| formula | space group | case | theory | result |
|---|---|---|---|---|
| Ge<sub>4</sub>SeTe<sub>3</sub> | Cm | -3.6% biaxial strain in the (001) plane | HSE | longest distance from Se to its first shell of neighbours 2.803 Å; strain normal to the (001) plane 7.219 % |
| Ba<sub>2</sub>Mg<sub>2</sub>Sb<sub>3</sub> | C2/m | +0.5% uniaxial strain along [001] | GGA-PBEsol | calculated smallest direct gap 0.275 eV |
| K<sub>6</sub>Fe<sub>2</sub>O<sub>5</sub> | Cm | - | GGA-PBEsol | calculated smallest direct gap 1.420 eV |
| MgYAg<sub>2</sub> | P4/mmm | - | r²SCAN | elastic Debye temperature 239.0 K |